DFT results

| Compound | Space group | Case | Theory | Remark | Result |
|---|---|---|---|---|---|
| monoclinic ZrO2 | P21/c | Cl on O's site next to Si on Zr's site, charge -1, on the O site with 3 Zr at 2.05 to 2.16 Å, atom: Cl with 4 Zr at 2.55 to 3.13 Å, 1 Si at 2.68 Å and 9 O at 2.78 to 3.09 Å, part of the defect | PBEsol ΔSCF on r2SCAN geometries | such values missed their lab check, which had only other elements | Cl 2p BE shift referenced to the chlorine-on-oxygen defect with charge +1 -1.10 eV |
| 2H-molybdenum disulphide | P6₃/mmc | pair made of a phosphorus substitutional on sulfur and a chlorine substitutional on sulfur, 2H polytype, at the measured lattice, charge 0, atom: Cl with 3 Mo at 2.46 Å, part of the defect | HSE06 ΔSCF on r2SCAN geometries | such values missed their lab check, which had only other elements | Cl 2p BE shift referenced to the chlorine-on-sulfur defect with charge +1 -0.43 eV |
| zinc-blende ZnS | F-43m | Cl on S's site next to a vacancy of Zn, charge -1, atom: Cl with 3 Zn at 2.44 Å, part of the defect | r2SCAN ΔSCF | such values missed their lab check, which had only other elements | Cl 2p BE shift referenced to the chlorine-on-sulfur defect with charge +1 -1.04 eV; initial-state Cl 2p binding-energy shift with respect to the Cl_S defect with charge +1 -1.15 eV; core-hole screening contribution to the Cl 2p binding-energy shift with respect to substitutional Cl_S with charge +1 0.11 eV |
| cuprite copper(I) oxide | - | pair made of a sodium substitutional on copper and a chlorine substitutional on oxygen, charge +1, atom: Cl with 3 Cu at 2.11 to 2.18 Å and 1 Na at 2.51 Å, part of the defect | r2SCAN ΔSCF | such values missed their lab check, which had only other elements | Cl 2p BE shift referenced to the chlorine-on-oxygen defect with charge +1 -0.68 eV; initial-state Cl 2p binding-energy shift with respect to the Cl_O defect with charge +1 -0.80 eV; core-hole screening contribution to the Cl 2p binding-energy shift with respect to substitutional Cl_O with charge +1 0.12 eV |